DFT results

At the r²SCAN level, the RhCuAl₂(331) surface (Fm3̄m) shows a surface energy of 1.58 J/m².
At the r²SCAN level, the (001) face of BiNiO(AsO₄) (P1̄) shows a surface energy of 0.70 J/m².
According to r2SCAN+rVV10, the RbNbSe₂(0001) surface (P6₃/mmc) has a work function of 2.08 eV.
At the r²SCAN level, B2TeO6 (P-3) shows a volume of 11.0 Å³ per atom.
According to r2SCAN+rVV10, the (001) surface of CsPt2Te3 (Pmmn) has a work function of 2.15 eV.
According to r²SCAN, the TlSrPb₃V₃O₁₂(001) surface (P1̄) has an ionization potential of 6.00 eV.
According to r2SCAN+U, PbCu2O4 (I41/a) has a largest atomic moment of 0.63 μB, a magnetisation of 0.00 T and a lead of parallel spins over the best other order of -5.2 meV per magnetic atom.
According to r²SCAN, hafnium tungstate (HfW₂O₈) (C2/c) has a density of 7.79 g/cm³, an energy above competing phases of 24 meV/atom and a cohesive energy of 6.79 eV/atom.
According to r²SCAN, CaGdTl₂ (Fm3̄m) has a density of 8.91 g/cm³, an energy above competing phases of 37 meV/atom, a cohesive energy of 3.04 eV/atom and a states at Fermi level of 0.68 per eV per atom.
According to r²SCAN, Ta₂MoC₃ (I4/mmm) has a density of 12.55 g/cm³, an energy above competing phases of 95 meV/atom, a cohesive energy of 7.81 eV/atom and a states at Fermi level of 0.35 per eV per atom.
According to r2SCAN+U+rVV10, PbBiMn2AlO8 (Cm) has a formation energy of -1.97 eV per atom.
At the r2SCAN+D4 level, Ra4HgSb (Cmmm) shows a formation energy of -0.57 eV per atom.